BeZn₂S₂Se (112̄0) surface (P3m1), 3.7 Å thick | GGA-PBEsol | computed bandgap 3.22 eV
Hf₃Ti₂Ga₃ (P6₃/mcm), Vac(Ti) (q = 0) center, relative to the pure elements, supercell of 32 atoms | DFT-LDA | defect formation energy 3.02 eV
NaPd3O4 (Pm-3n) | GGA-PBEsol | D(E) averaged from about 0.4 eV below to about 0.4 eV above EF 0.448 states/eV per atom
WPb₂ (0001) surface (P6₂22), 5.1 Å thick | optB86b-vdW | D(E) averaged from about 0.2 eV below to about 0.2 eV above EF 1.063 states/eV per atom